Computed values

Within PET-OMat-S (machine-learned potential), trigonal MoBaAsO6 (space group P312) (remark: without LO-TO splitting) is found to have a highest phonon wavenumber at q = 0 (without LO–TO splitting) of 704 cm^-1.

D022 Pt3V (uniaxial strain ∥ [110]: -0.75%) was studied in PET-OMat-S (machine-learned potential), where its E_strained − E_unstrained equals 0.779 meV per atom and its axial stress under uniaxial loading (tensile positive) equals -2.287 GPa.

Within PET-OMAD-S (machine-learned potential), orthorhombic Al2PtRu2Ti (space group Cmmm) is found to have a minimum optical phonon frequency ω_min at the Γ point (imaginary modes negative) of 111.7 cm^-1.

Within TPSS, cubic MnAl (manganese aluminum) (space group Pm-3m) (ε_biax = +1% in the (111) plane) is found to have a DOS near EF (about ±0.2 eV) of 0.661 states/eV per atom, an average vF of 4.504 10⁵ m/s, a spin polarisation near the Fermi level of -42.41 % and a largest local magnetic moment (spin contribution) of 3.119 μB. When unstrained MnAl (τ, P4/mmm) is measured, the ordered moment is 1.94 μB (for Mn).

Within vdW-DF3-opt2, tetragonal NbYGe (space group P4/nmm) (remark: doubtful: the average over energy may be far from the value at the Fermi level itself, and can even change the other way) is found to have a DOS near EF (about ±0.2 eV) of 1.070 states/eV per atom.

Within HSE06, cubic InCaF6 (space group Fm-3m) is found to have an atomic volume of 20.2 Å3/atom.

monoclinic Al2TeSSe (space group Cc) was studied in PBEsol, where its static k value equals 8.2.

Ba2SrIn4O9 (space group R32) was studied in AM05 (remark: doubtful: it includes the strain energy of another functional's geometry), where its ΔHf equals -1.95 eV per atom.